Computed values

With HISS, we obtain for an O vacancy with 2 La in place of 2 Hf beside it near the interface of amorphous HfO2 on amorphous In2O3 (5.4 Å into the amorphous HfO2 from interface 1) (remark: one site in one model; shallow levels aren't counted) a stable charge with the Fermi level at the VBM of amorphous In2O3 of 2 e and a stable charge with the Fermi level at the CBM of amorphous In2O3 of 0.00 e.